Computed values

(101) surface of α-cristobalite SiO2 with 4.9 NH2 groups per nm², band of the antisymmetric N-H stretch of weakly hydrogen-bonded NH2 bonded to Si (2 modes per cell) at the reacting site after the step N-H* + HfCl4 → N-HfCl3* + HCl, 1.6 nm² cell by PBEsol (remark: one of several forms of this termination; the product may have lower forms) → average length of the stretching bonds 1.022 Å
Ru(0001), with a quarter layer of O in hcp hollows (2×2), band of the antisymmetric Ru-O stretch of O bonded to In and three Ru (2 modes per cell) at the reacting site after the step InMe3 → InMe2* + Me*, 1.0 nm² cell by rev-vdW-DF2 (remark: the product may have lower forms) → average length of the stretching bonds 2.080 Å
Si(001)-(2×1) surface terminated with hydrogen except at the reaction site, band of the antisymmetric Ge-H stretch of GeH3 bonded to Sn (2 modes per cell) at the reacting site after the step Ge2H6(g) → GeH3* + GeH3* (at the two atoms of one dimer (bare Si and bare Sn)), 2.4 nm² cell by r2SCAN+rVV10 (remark: the product may have lower forms) → average length of the stretching bonds 1.529 Å, axial component of the bond's Cartesian interatomic force constant 15.8 eV/Å²
hydroxylated α-Al2O3(0001), with 15.3 bridging OH per nm², band of the antisymmetric C-H stretch of CH2 bonded to C and Ru (2 modes per cell) at the reacting site after the step Ru(dmbd)(CO)3 → Ru(dmbd)(CO)2* + CO (dmbd = 2,3-dimethylbutadiene), 1.4 nm² cell by PBEsol (remark: the product may have lower forms) → average length of the stretching bonds 1.099 Å